When the recoil ejection of HfCl from the surface of aminated monoclinic HfO2(001), with 3.8 bridging NH2 and 3.8 bridging OH per nm², then modified (NH2 replaced by Cl: 3.8 per nm²) (outward-normal kick to the whole HfCl group incl. shared ligands, 5 Hf-O and 1 Cl-Hf bonds to the surface, Hf 2.26 Å below the highest atom, 1.06 nm² cell, 0 K) is calculated with r2SCAN+rVV10 on r2SCAN geometries (remark: not checked against measurements), the energy to remove a neutral HfCl fragment to infinity without any relaxation is 20.44 eV.
We ran RPBE on r2SCAN geometries on the recoil ejection of Cl from the surface of Cl-Ge(100)(2×1) with one Ge-Cl bond on each dimer atom (kicked atom Cl, the highest in the slab, with 1 Cl-Ge bond to the surface, launched at 25° to the outward surface normal, azimuth random among open directions, cell area 1.28 nm², 0 K) (remark: the same calculation in r2SCAN missed its lab check on differences between elements' cohesive energies) and found that its E_removal (neutral Cl to infinite separation, unrelaxed) is 3.24 eV.